compound  symmetry  system  experiment  method  remark  calculated E<sub>g</sub> [eV]
Ba2CaZr3O9  Cmmm  -  -  HSE  -  4.8
Cs<sub>2</sub>S<sub>3</sub>  Cmc2<sub>1</sub>  +1% biaxial strain parallel to (010)  -  GGA-PBEsol  -  1.3
Mg2CdZnO4  P4/mmm  -2% biaxial strain in the (110) plane  -  GGA-PBEsol  doubtful: the gap is so narrow that the bands may be crossed or inverted  0.1
ordered PtS<sub>0.5</sub>Se<sub>1.5</sub>  P-1  -  -  PBE+D3(BJ)  -  0.0
IrNiAs  P4/nmm  -  -  DFT-LDA  -  0.0
ordered MgSe<sub>0.75</sub>S<sub>0.25</sub>  Pm-3m  -  -  GGA-PBE  -  1.9
ordered Si<sub>0.5</sub>Sn<sub>0.25</sub>Ge<sub>0.25</sub>O<sub>2</sub>  Cmm2  -  -  HSE  -  4.4
VSnS<sub>3</sub>Se  P3m1  [11-20]–[1-100] shear strain: +3.6%  -  r²SCAN  -  0.0
ordered MoS<sub>0.5</sub>Se<sub>1.5</sub>  P3m1  +3% biaxial strain parallel to (0001)  -  GW (G₀W₀@PBE)  doubtful: the result may have an error that comes from the set-up or the analysis  1.0
CaPbS<sub>2</sub>  R-3m  -  -  HSE  -  2.4
Sn4S7Se  R3m  -  -  DFT-LDA  -  0.8
ordered Mg<sub>0.25</sub>Cd<sub>0.25</sub>Zn<sub>0.5</sub>O  Amm2  under uniaxial strain of +1.5% in the [010] direction  -  HSE06@PBE  -  2.2
HfSi<sub>3</sub>C<sub>4</sub>  P3m1  at p = 10 GPa  -  HSE06@PBE  -  1.8
Co<sub>2</sub>AsI  -  ultrathin sheet, using the Fe<sub>2</sub>AsI cell parameters  -  HSE  -  0.0
In7AlP3Sb5  P3m1  +1.6% biaxial strain in the (0001) plane  -  r²SCAN+D3(BJ)  -  0.0
BaGa<sub>2</sub>ZrO<sub>6</sub>  P4/mmm  -  -  PBE0@PBE  -  4.1
SnNBr  -  ultrathin sheet  -  HSE  -  2.3
AlSb  -  -  band gap = 1.63 eV (300 K, bulk)  WC  -  1.1
Li2NbBiO6  R3  -0.8% uniaxial strain along [1-100]  -  GGA-PBEsol  -  1.5
YAlN2  R-3m  -  -  GW (G₀W₀@PBE)  -  1.5
GeSi<sub>2</sub>N<sub>4</sub>  Pm  uniaxial [001] strain of -3%, laterally clamped  -  GFN1-xTB (tight binding)  -  4.2
ordered InSe<sub>0.75</sub>S<sub>0.25</sub>  -  ultrathin sheet, in-plane ε<sub>xx</sub> = ε<sub>yy</sub> = +1%  -  HSE06@PBE  -  1.9
CdPb3O4  -  sheet, +1.6% biaxial strain in its plane  -  HSE06@PBE  -  2.6
CdF<sub>2</sub>  -  ultrathin sheet  -  r²SCAN  -  4.6